Crystal & System & Method & Remark & Result \\
\hline
gas-phase reaction between IrH(CO)$_4$ and OH yielding Ir(CO)$_4$ and H$_2$O by abstraction & - & ωB97M-V//ωB97X-D3(BJ) & this method missed its lab check on activation energies; strong spin-orbit coupling is left out & activation enthalpy at 298 K relative to the separated reactants on the doublet surface -7.8 kJ/mol \\
the gas-phase reaction Ga(acac)3 + H2O → Ga(OH)(acac)2 + Hacac & acac: acetylacetonato & ωB97M-V//PBE0-D3(BJ) & not checked against measurements; a lower saddle may have been missed; the barrier from the reactants' complex may be much higher & enthalpy of activation at 298 K (one step, relative to separated reactants) 79.7 kJ/mol; G$_{TS}$ − ΣG(separated reactants) at 298 K and 1 bar, one step 124 kJ/mol; G$_{TS}$ − ΣG(separated reactants) at 500 K and 1 bar, one step 155 kJ/mol; G$_{TS}$ − ΣG(separated reactants) at 700 K and 1 bar, one step 186 kJ/mol \\
gas-phase reaction HF + Si(NH2)(OSiH3)3 → NH3 + SiF(OSiH3)3 & second reactant: a molecular model of an amino group on oxide; surface modeled: silicon oxynitride & CCSD(T)//ωB97X-D3(BJ) & not checked against measurements & activation enthalpy at 298 K relative to the separated reactants on the singlet surface 18.4 kJ/mol \\
gas-phase reaction Hacac → CH3C(O)CHCCH2 + H2O & Hacac: acetylacetone (enol) & r2SCAN-D4//PBE0-D3(BJ) & the same calculation in ωB97M-V missed its lab check on main-group barriers & activation enthalpy ΔH‡ at 298 K, one step 367.6 kJ/mol \\
the gas-phase protolysis MoO2I2 + HCl → MoO2ClI + HI & - & PW6B95-D3(BJ)//ωB97X-D3(BJ) & the same calculation in ωB97M-V missed its lab check on activation energies & activation enthalpy at 298 K relative to the separated reactants on the singlet surface 56.3 kJ/mol \\
the gas-phase reaction B(NEt2)3 + H2S → B(NEt2)2(SH) + HNEt2 & - & ωB97M-V//PBE0-D3(BJ) & not checked against measurements; the barrier from the reactants' complex may be much higher & enthalpy of activation at 298 K (one step, relative to separated reactants) 69.2 kJ/mol; G$_{TS}$ − ΣG(separated reactants) at 298 K and 1 bar, one step 117 kJ/mol; G$_{TS}$ − ΣG(separated reactants) at 500 K and 1 bar, one step 148 kJ/mol; G$_{TS}$ − ΣG(separated reactants) at 700 K and 1 bar, one step 178 kJ/mol \\
gas-phase reaction Hf(N(CH3)2)3Cp + HOSiH2OSiH2OH → Hf(OSiH2OSiH2OH)(N(CH3)2)2Cp + HN(CH3)2 & second reactant: a molecular model of a pair of neighbouring silanols; surface modeled: silica & PBE0-D3(BJ)//ωB97X-D3(BJ) & not checked against measurements; a proton relay through the neighboring OH wasn't searched, and can be far lower & activation enthalpy at 298 K relative to the separated reactants on the singlet surface -56.8 kJ/mol \\
the gas-phase reaction Hf(OMe)4 + H2O → Hf(OH)(OMe)3 + MeOH & - & CCSD(T)//PBE0-D3(BJ) & not checked against measurements; the saddle lies below the separated products; the reactants first form a complex; the barrier from the reactants' complex may be much higher & enthalpy of activation at 298 K (one step, relative to separated reactants) -5.9 kJ/mol \\
gas-phase protolytic ligand exchange between TiCl$_4$ and (CH$_3$)$_3$CNH$_2$ forming Ti((CH$_3$)$_3$CNH)Cl$_3$ and HCl & - & PBE0-D3(BJ)//ωB97X-D3(BJ) & the same calculation in ωB97M-V missed its lab check on activation energies & activation enthalpy at 298 K relative to the separated reactants on the singlet surface 42.2 kJ/mol \\
gas-phase reaction AlH3(NMe3) + NH3 → AlH2(NH2)(NMe3) + H2 & - & ωB97M(2)//PBE0-D3(BJ) & not checked against measurements; the barrier from the reactants' complex may be much higher & enthalpy of activation at 298 K (one step, relative to separated reactants) 77.0 kJ/mol \\
gas-phase reaction Si(tBu)4 → SiH(tBu)3 + Me2C=CH2 & - & ωB97M-V//PBE0-D3(BJ) & not checked against measurements & ΔH‡_298K for a single step 384.5 kJ/mol; activation Gibbs energy ΔG‡ at 298 K and 1 bar for a single step 373 kJ/mol; activation Gibbs energy ΔG‡ at 500 K and 1 bar for a single step 368 kJ/mol; activation Gibbs energy ΔG‡ at 700 K and 1 bar for a single step 363 kJ/mol \\
gas-phase reaction VOCl3 + HF → VOFCl2 + HCl & - & ωB97M(2)//PBE0-D3(BJ) & not checked against measurements; the barrier from the reactants' complex may be much higher & enthalpy of activation at 298 K (one step, relative to separated reactants) 45.3 kJ/mol \\
gas-phase reaction between SiCl$_4$ and SiH$_3$ yielding SiCl$_3$ and SiH$_3$Cl by abstraction & - & ωB97M-V//ωB97X-D3(BJ) & this method missed its lab check on activation energies & activation enthalpy at 298 K relative to the separated reactants on the doublet surface 70.9 kJ/mol \\
gas-phase reaction Al(N(CH3)2)2(hfac) → Al(CH3NCH2)(hfac) + HN(CH3)2 & hfac: hexafluoroacetylacetonate & r2SCAN-D4//PBE0-D3(BJ) & the same calculation in ωB97M-V missed its lab check on main-group barriers; the saddle lies below the separated products & activation enthalpy ΔH‡ at 298 K, one step 208.1 kJ/mol \\
gas-phase reaction AsH2(NiPr2) → AsH2(NHiPr) + propene & - & ωB97M-V//PBE0-D3(BJ) & not checked against measurements & ΔH‡_298K for a single step 267.7 kJ/mol; activation Gibbs energy ΔG‡ at 298 K and 1 bar for a single step 268 kJ/mol; activation Gibbs energy ΔG‡ at 500 K and 1 bar for a single step 268 kJ/mol; activation Gibbs energy ΔG‡ at 700 K and 1 bar for a single step 268 kJ/mol \\
the gas-phase silylation SiHCl3 + Si2H6 → SiH3SiCl3 + SiH4 & - & r2SCAN-D4//ωB97X-D3(BJ) & not checked against measurements & activation enthalpy at 298 K relative to the separated reactants on the singlet surface 241.3 kJ/mol \\